{"formula": "clean (110) facet of Mo", "case": "Mo(C6H6)2 adsorbed on a full inhibitor layer of acetylacetone (enol) (bound by Hacac → C5H7O2* + ½ H2; 3.3 per nm²), less one molecule per cell,, supercell area of 1.54 nm²", "xc": "transition-state theory on r2SCAN+rVV10", "remark": "not checked against measurements; a structure isn't fully relaxed; with estimated vibrations", "Arrhenius desorption activation energy of the intact molecule at 250 °C [eV]": 0.70, "log10 of the pre-exponential factor for molecular desorption in s⁻¹ at 250 °C": 16.4, "150 °C rate constant for desorption as the intact molecule, as log10(k/s⁻¹)": 8.1, "250 °C rate constant for desorption as the intact molecule, as log10(k/s⁻¹)": 9.7, "350 °C rate constant for desorption as the intact molecule, as log10(k/s⁻¹)": 10.8}
{"formula": "clean (111) facet of Cu", "case": "tetrakis(dimethylamido)hafnium adsorbed on a full inhibitor layer of hexafluoroacetylacetone (enol) (bound by Hhfac → C5HO2F6* + ½ H2; 2.7 per nm²), less one molecule per cell,, supercell area of 1.48 nm²", "xc": "transition-state theory on r2SCAN+rVV10", "remark": "not checked against measurements; the inhibitors move aside, over an unknown barrier; with estimated vibrations", "Arrhenius desorption activation energy of the intact molecule at 250 °C [eV]": 1.06, "log10 of the pre-exponential factor for molecular desorption in s⁻¹ at 250 °C": 19.1, "150 °C rate constant for desorption as the intact molecule, as log10(k/s⁻¹)": 6.5, "250 °C rate constant for desorption as the intact molecule, as log10(k/s⁻¹)": 8.9, "350 °C rate constant for desorption as the intact molecule, as log10(k/s⁻¹)": 10.5}
{"formula": "methylated amorphous SiO2 (a model of SiOCH), with 2.8 Si-CH3 and 1.4 OH per nm²", "case": "1,3-diisopropylimidazol-2-ylidene adsorbed, 1.45 nm² cell", "xc": "transition-state theory on HSE06-D3(BJ)//r2SCAN+rVV10", "remark": "not checked against measurements; one patch of a glass that a learned potential made; the slab may have a lower form", "Arrhenius desorption activation energy of the intact molecule at 250 °C [eV]": 0.86, "150 °C rate constant for desorption as the intact molecule, as log10(k/s⁻¹)": 8.3, "250 °C rate constant for desorption as the intact molecule, as log10(k/s⁻¹)": 10.3, "350 °C rate constant for desorption as the intact molecule, as log10(k/s⁻¹)": 11.6, "450 °C rate constant for desorption as the intact molecule, as log10(k/s⁻¹)": 12.5}
{"formula": "amorphous HfO2 with 6.7 OH per nm²", "case": "trimethoxy(phenyl)silane adsorbed, 1.19 nm² cell", "xc": "transition-state theory on rev-vdW-DF2//r2SCAN+rVV10", "remark": "not checked against measurements; includes a surface proton's move; one patch of a glass that a learned potential made", "Arrhenius desorption activation energy of the intact molecule at 250 °C [eV]": 1.28, "150 °C rate constant for desorption as the intact molecule, as log10(k/s⁻¹)": 6.5, "250 °C rate constant for desorption as the intact molecule, as log10(k/s⁻¹)": 9.4, "350 °C rate constant for desorption as the intact molecule, as log10(k/s⁻¹)": 11.4, "450 °C rate constant for desorption as the intact molecule, as log10(k/s⁻¹)": 12.8}